* Ca2Fe7O12 [C2/m, no. 12]: r2SCAN+U (remark: the magnetic order is undecided) maximum on-site magnetic moment 3.98 μ_B, magnetization 0.00 T, energy of the lowest non-ferromagnetic order relative to the ferromagnetic state -32 meV per magnetic atom
* AgF4Mo [I41md, no. 109]: r2SCAN+U maximum on-site magnetic moment 1.65 μ_B, magnetization 0.00 T, energy of the lowest non-ferromagnetic order relative to the ferromagnetic state -12 meV per magnetic atom
* Ni6Fe3Si3O16 [Pmm2]: r2SCAN meta-GGA (remark: the magnetic order is undecided) maximum on-site magnetic moment 3.65 μ_B, magnetization 0.26 T, energy of the lowest non-ferromagnetic order relative to the ferromagnetic state -79 meV per magnetic atom
* Cl6I3Mo [R-3, no. 148]: r2SCAN+U+rVV10 maximum on-site magnetic moment 2.11 μ_B, magnetization 0.00 T, energy of the lowest non-ferromagnetic order relative to the ferromagnetic state -8.6 meV per magnetic atom
* Cl3MnNa [P-6c2, no. 188]: r2SCAN+U maximum on-site magnetic moment 4.51 μ_B, magnetization 0.00 T, energy of the lowest non-ferromagnetic order relative to the ferromagnetic state -14.2 meV per magnetic atom
* Fe4NaO8Sc [R3m, no. 160]: r2SCAN meta-GGA maximum on-site magnetic moment 3.81 μ_B, magnetization 0.00 T, energy of the lowest non-ferromagnetic order relative to the ferromagnetic state -155 meV per magnetic atom
* F6NaNi2 [P63/mcm, no. 193]: r2SCAN+rVV10 maximum on-site magnetic moment 1.98 μ_B, magnetization 0.53 T
* Rb3Mn2F9 [C2]: r2SCAN+U+rVV10 (remark: the magnetic order is undecided) maximum on-site magnetic moment 3.22 μ_B, magnetization 0.42 T, energy of the lowest non-ferromagnetic order relative to the ferromagnetic state 0.1 meV per magnetic atom